First-principles data

| Crystal | Symmetry | Functional | Result |
|---|---|---|---|
| K₄BiTa₃O₁₂ | Im-3m | r2SCAN | electron effective mass mn* (density of states) 0.31 m_0; Nc at room temperature 4.3e+18 cm^-3; ΔE to next CB 2.18 eV; effective mass of holes 2.2 m_0; valence-band density-of-states effective mass 7.8 m_0; NV (300 K) 5.4e+20 cm^-3 |
| Sr4CoO6 | R-3c | r²SCAN+U | electron effective mass mn* (density of states) 3.6 m_0; Nc at room temperature 1.7e+20 cm^-3; ΔE to next CB (same spin) 0.00 eV; exchange splitting between the conduction band minima of the two spin channels 0.31 eV; effective mass of holes 2.6 m_0; valence-band density-of-states effective mass 1.6 m_0 |
| NaAuH₃ | P-1 | r²SCAN+rVV10 | electron effective mass mn* (density of states) 0.91 m_0; Nc at room temperature 2.2e+19 cm^-3; ΔE to next CB 0.41 eV; effective mass of holes 0.62 m_0; valence-band density-of-states effective mass 2.6 m_0; NV (300 K) 1e+20 cm^-3 |
| PbCoBr4 | Cmcm | r²SCAN+U+rVV10 | electron effective mass mn* (density of states) 11 m_0; Nc at room temperature 8.8e+20 cm^-3; ΔE to next CB (same spin) 0.00 eV; effective mass of holes 1.2 m_0; valence-band density-of-states effective mass 1.7 m_0; NV (300 K) 5.7e+19 cm^-3 |